* Ag2CuNTe4 [P-421m]: DFT (PBEsol) mean atomic volume 24.7 Å³/atom